First-principles data

## α-SiO2(10-10) quartz with 7.6 vicinal Si–OH per nm², reaction O-H* + InMe3 → O-InMe2* + CH4 (first ligand exchange), 1.31 nm² slab cell
transition-state theory on ωB97M-V//r²SCAN+rVV10 results
remark: r2SCAN+rVV10 missed its lab check on barriers
log10(rate/s⁻¹) per free site from the gas at 1 Torr, 100 °C: 2.6
log10(rate/s⁻¹) per free site from the gas at 1 Torr, 200 °C: 1.9
log10(rate/s⁻¹) per free site from the gas at 1 Torr, 300 °C: 1.5
log10(rate/s⁻¹) per free site from the gas at 1 Torr, 400 °C: 1.2
log10(k/s⁻¹) from the adsorbed state at 100 °C: 5.7
log10(k/s⁻¹) from the adsorbed state at 200 °C: 7.1